According to r2SCAN + Boltzmann transport with a constant relaxation time, Ti2Ni-type PdMg2 (r²SCAN geometry) (remark: this method missed its lab check on Hall coefficients for a constant mean free path) has an ordinary weak-field Hall coefficient at 295 K (negative if electron-like) of -2.47 ×10⁻¹⁰ m³/C.